DFT results

compound & symmetry & system & functional & result \\
\hline
Ba4Pt2In3 & C2/m & - & r2SCAN & nearest neighbours (Pt–In) 2.80 Å; nearest neighbours (Ba–Pt) 3.23 Å \\
Ti2Ga3Al & Cmmm, No. 65 & - & r2SCAN & interband ε2 (3 eV) 16; interband ε2 (5 eV) 17 \\
Lu8Te & P-62m, No. 189 & - & r2SCAN & plasma frequency 2.71 eV; rms Fermi velocity 3.03 ×10⁵ m/s; resistivity times mean free path 22.3 ×10⁻¹⁶ Ω m²; lowest plasma frequency 1.72 eV; highest plasma frequency 4.00 eV; resistivity times mean free path along best axis 10.8 ×10⁻¹⁶ Ω m² \\
Ca2MgIr4Sn3 & P-4m2, No. 115 & - & r2SCAN & interband ε2 (0.5 eV) 69; interband ε2 (0.75 eV) 39; interband ε2 (1 eV) 33; interband ε2 (1.25 eV) 27; interband ε2 (1.5 eV) 21; interband ε2 (2 eV) 19 \\
Ba3SrCa2 & P4/mmm, No. 123 & - & r2SCAN & mean Bader charge (Ba) 0.59 e; mean Bader charge (Sr) -0.23 e; mean Bader charge (Ca) -0.77 e \\
2H-silver gallate & - & - & r2SCAN & distance to the next valence band 0.00 eV \\
Sc3TiCu2 & P4mm, No. 99 & - & r2SCAN & site moments (Ti) 0.86 μB \\
C3H5KO4 & P21/c, No. 14 & - & r²SCAN+rVV10 & field gradient Vzz (K) -2.03 ×10²¹ V/m²; field gradient's asymmetry (K) 0.44; quadrupole coupling size (K) 2.97 MHz; highest NQR line (K) 1.53 MHz \\
YSnGe & Cmcm, No. 63 & - & r2SCAN & bulk modulus 71 GPa \\
BaSr3I8 & R-3m & - & r²SCAN+rVV10 & energy above hull 40 meV/atom; cohesive energy 3.58 eV/atom; density 4.18 g/cm³; formation energy with spin-orbit coupling -1.925 eV/atom \\
HfSnS4 & P2/m & - & r²SCAN+rVV10 & nearest neighbours (Hf–S) 2.54 Å; nearest neighbours (Sn–S) 2.55 Å \\
MgCr2Sb2(PO4)4 & P-1, No. 2 & 121Sb Mössbauer spectroscopy & r2SCAN & isomer shift against InSb (Sb) -7.85 mm/s; quadrupole coupling (Sb) 10.32 mm/s; field gradient Vzz (Sb) -23.5 ×10²¹ V/m²; field gradient's asymmetry (Sb) 0.28 \\
LaScTaIr2 & I-4m2, No. 119 & - & r2SCAN & interband ε2 (0.5 eV) 76; interband ε2 (0.75 eV) 38; interband ε2 (1 eV) 28; interband ε2 (1.25 eV) 25; interband ε2 (1.5 eV) 24; interband ε2 (2 eV) 22 \\
Ba3AuIn3Ge2 & P-62m & - & r2SCAN & states at Fermi level with spin-orbit coupling 0.33 per eV per atom \\
Pd5Zn2Si & Pbam, No. 55 & - & r2SCAN & bulk modulus 168 GPa \\
Na2BeGeO4 & P21/c, No. 14 & - & r2SCAN & shear modulus 48.2 GPa; Young's modulus 121 GPa; Poisson ratio 0.26; density 3.50 g/cm³; hydrostatic bulk modulus 81.3 GPa; universal anisotropy index 0.31 \\
Hf5GaSb3 & P63/mcm, No. 193 & - & r2SCAN & quadrupole coupling size (Sb) 53.1 MHz; highest NQR line (Sb) 14.5 MHz \\
MnGe2O6 & P42/mnm, No. 136 & - & r²SCAN+U & effective density of valence states at 300 K 2.3e+19 per cm³; distance to the next valence band of its spin 0.45 eV; distance to the valence top of the other spin 0.11 eV \\
C13H24N2O & P2/c, No. 13 & - & HSE06 & theoretical least direct gap 6.21 eV; theoretical band gap with spin-orbit coupling 6.17 eV \\
TbScS3 & Pnma, No. 62 & - & r2SCAN & hole mass (along b) 0.29 m_e; hole mass (along c) 1.4 m_e; hole mass (along a) 2.0 m_e \\
C8H14Cl5InN6O3 & P-1, No. 2 & - & r²SCAN+rVV10 & volume 11.2 Å³/atom \\
Dion–Jacobson rubidium lanthanum tantalate & - & - & r2SCAN & mean Bader basin volume (Rb) 27.9 Å³; mean Bader basin volume (La) 17.2 Å³; mean Bader basin volume (Ta) 9.4 Å³; mean Bader basin volume (O) 15.0 Å³ \\
TlHoSe2 & R-3m & - & r²SCAN+rVV10 & energy of formation -1.61 eV/atom \\
LaBiScO2 & Cmcm, No. 63 & - & r2SCAN & permittivity at 633 nm (ε1) 3.6; permittivity at 633 nm (ε2) 1.7 \\